Calculated properties

At the r2SCAN0 level, BaSrScTaO$_6$ (space group P4/nmm) shows a computed E$_{gap}$ of 5.8 eV.
According to PBEsol, Ga3P2As (space group I-4m2) has a computed E$_{gap}$ of 1.3 eV.
At the PBEsol level, Ti2NiCN2 (space group P3m1) shows a calculated density of 5.498 g/cm^3, a mean nearest-neighbour distance of 1.978 angstrom, a lattice parameter along the a axis of 2.997 angstrom, a length of lattice vector c of 7.551 angstrom and a ⟨d$_{NN}$⟩ (Ni site, 6-fold coordination) of 2.279 angstrom.
At the PBE level, ordered W$_{0.5}$Mo$_{0.5}$O$_3$ (space group P4/nmm) (under biaxial strain of -0.5% in the (001) plane) shows a computed direct band gap of 0.182 eV.
At the PBE level, Lu$_5$Ni$_2$Sb (space group I4/mcm) shows a largest on-site spin moment of 0.000 μB.
According to PBEsol, Sn$_3$Sb$_2$ (space group Pn$\bar{3}$m) (biaxially strained by +2% in the (001) plane, cell otherwise fixed) (remark: doubtful: the k-mesh, or the interpolation on it, may be too coarse) has a DOS near E$_F$ (about ±0.2 eV) of 0.298 states/eV per atom.
At the PBE level, HfGeTi$_2$O$_8$ (space group P422) (pressurized to 5 GPa) shows a V/N of 10 A^3/atom.
According to LDA, V$_2$SbTe (space group P$\bar{6}$m2) (in the Cr$_2$SbTe lattice) has a net spin moment of 0.8 μB/atom.
At the PBEsol level, NaTa$_3$O$_8$ (space group Pmmn) shows a lattice parameter along the a axis of 3.798 angstrom, a cell length b of 8.765 angstrom, a length of lattice vector c of 10.30 angstrom, a calculated density of 6.723 g/cm^3 and a mean nearest-neighbour distance of 1.904 angstrom.
According to WC, LiRu$_2$Tl (space group I4/mmm) has a DOS near E$_F$ (about ±0.2 eV) of 1.333 states/eV per atom, a mean Fermi velocity ⟨v$_F$⟩ of 3.680 10⁵ m/s, a DOS spin polarization near E$_F$ of -1.84 % and a largest on-site spin moment of 0.579 μB.
According to GFN1-xTB (tight binding), IrCoNi$_2$Si$_4$ (space group Pm) (under biaxial strain of -1.2% in the (001) plane) (remark: doubtful: it relaxed to a cell whose proportions differ from the given one's by over 8%) has a V/N of 14 A^3/atom.
At the optB86b-vdW level, bismuth scandium oxide (space group R3c) (remark: doubtful: it includes the strain energy of another functional's geometry) shows a ΔE$_f$ of -2.6 eV/atom.